{"compound": "the gas-phase reaction Ta(NMe2) → Ta + NMe2", "method": "CCSD(T)//PBE0-D3(BJ)", "remark": "not checked against measurements; spin-orbit coupling is treated only roughly; the program warned about an electronic state", "bond dissociation energy at 298 K (as an enthalpy) [kJ/mol]": 305.7}
{"compound": "gaseous ZnEt(iBu)", "system": "name: ethyl(isobutyl)zinc", "method": "ωB97M-V//ωB97X-D3(BJ)", "remark": "not checked against measurements", "adiabatic ionization energy (AIE) [eV]": 8.08}
{"compound": "amorphous indium-zinc oxide (1:2 In:Zn)", "system": "O atom (bonded to 3 In; to 3 In and 1 Zn without the defect; 2.99 Å from the defect) at an O vacancy holding one H (charge -1; as H on metal; the missing O was bonded to 4 In; nearest metals In at 1.9 Å, In at 2.2 Å, In at 2.3 Å, In at 2.7 Å and Zn at 2.9 Å)", "method": "r²SCAN", "remark": "not checked against measurements; a learned potential made the glass; it may ionize in a larger cell; metals trap two of the electrons, and in HSE06 such forms are almost never as stable as charge +1; without the cell's charged background, about 0.2 eV higher per unit of positive charge; with the core hole its sign may differ", "initial-state contribution to the O 1s binding energy shift from the average over O atoms in the defect-free film [eV]": -0.19, "change in the atom's initial-state O 1s binding energy on introducing the defect [eV]": -0.30}
{"compound": "m-HfO2 (001) slab in vacuum (P21/c, 2 cation layers)", "system": "in-plane cell optimized, areas taken as A0 (as cut), no surface passivation", "method": "HSE06 on r²SCAN+rVV10 geometries", "remark": "not checked against measurements; the film left that phase as it relaxed, and what it became depends on the search", "surface excess energy per unit area relative to the parent crystal, averaged over both sides [J/m2]": 0.752, "energy measured from that of the bulk P21/c monoclinic structure [meV per cation]": 618.9, "magnitude of the vacuum-level step across the film [eV]": 0.00}
{"compound": "L10 TiAl(111) with one adsorbed O atom per cell", "system": "cell cross-section parallel to the surface: 111 Å²", "method": "r²SCAN", "remark": "not checked against measurements", "k∥-conserving fraction of electron reflection": 0.70, "interband reflection probability of electrons": 0.04}
{"compound": "polar orthorhombic (Pca21) HfO2 with Ti on 6.25% of the cation sites", "system": "(001) film at 0% biaxial strain, one quasi-random Hf30Ti2O64 cell, single domain, axis 1 the long one and 3 along the polarization as counted from fluorite", "method": "r²SCAN", "remark": "not checked against measurements", "second-order elastic constant C11 [GPa]": 326, "second-order elastic constant C22 [GPa]": 400, "second-order elastic constant C33 [GPa]": 397, "second-order elastic constant C23 [GPa]": 120, "second-order elastic constant C13 [GPa]": 82, "second-order elastic constant C12 [GPa]": 116}
{"compound": "amorphous InGaZnO4", "system": "Zn atom (bonded to 4 O; 4.00 Å from the defect) at interstitial H (charge +1; as a hydroxyl; nearest metals Ga at 2.4 Å, In at 2.5 Å, In at 2.7 Å, In at 2.9 Å and In at 3.0 Å)", "method": "r²SCAN", "remark": "not checked against measurements; a learned potential made the glass; without the cell's charged background, about 0.2 eV higher per unit of positive charge; with the core hole its sign may differ", "initial-state contribution to the Zn 1s binding energy shift from the average over Zn atoms in the defect-free film [eV]": 0.15, "change in the atom's initial-state Zn 1s binding energy on introducing the defect [eV]": 0.23}
{"compound": "Rh(111) with an adatom", "system": "reaction Rh(acac)2* → Rh(acac)2(g) at the added Rh atom (originally bonded to 3 Rh), 1.55 nm² cell", "method": "rev-vdW-DF2//r²SCAN+rVV10", "remark": "not checked against measurements; its electronic state is in doubt; r2SCAN+rVV10's magnetism here may be an artefact", "etch product desorption energy [eV]": 3.67}
{"compound": "monoclinic ordered Ga0.125Al0.875N", "space_group": "Cm", "system": "Bi substituting for Ga, ordered alloy", "method": "DD-RSH-CAM", "E_ZPL (hole capture, initial charge 0) [eV]": 3.31, "Franck–Condon relaxation energy on hole trapping by the 0 charge state [eV]": 0.75, "average phonon energy for hole capture in charge state 0 [meV]": 68, "lower-bound Huang-Rhys factor for capture of a hole by the defect with charge 0": 11.1, "classical barrier height Eb for nonradiative h⁺ capture at q = 0 [eV]": 2.18, "emission peak energy for radiative hole capture in charge state 0 [eV]": 2.56}
{"compound": "W", "space_group": "Im-3m", "system": "Ru on W's site at the 1/2⟨111⟩ edge dislocation, Burgers vector 1/2⟨111⟩, line along ⟨112⟩, glide plane (110), one defect per 7.7 Å of line", "method": "GGA-PBEsol", "remark": "the same calculation in r2SCAN missed its lab check", "dislocation binding energy Eb (Eb > 0 means attraction) [eV]": 1.25}
{"compound": "CH3N(CH3)CH2CH2NCH3(ads) → CH3N(CH3)CH2CHNCH3(ads) + H(ads) on NiSi(111) with mixed Ni/Si termination", "method": "r²SCAN+rVV10//rev-vdW-DF2", "remark": "not checked against measurements", "surface reaction energy ΔE, each adsorbate in its own cell [eV]": -0.57}
{"compound": "α-Al2O3 (0001) (hydroxylated, bridging OH: 15.3 nm⁻²)", "system": "F atom (bonded to Si; accepting 2 H bonds from O; one of 4 alike) of intact adsorbed SiF4, surface concentration Γ = 0.73 nm⁻²", "method": "PBEsol ΔSCF on r²SCAN+rVV10 geometries", "remark": "not checked against measurements; a bond of the surface opens", "F 1s core-electron binding energy shift (ΔCEBE) relative to F bound to Si in an isolated SiF4 molecule [eV]": -4.32}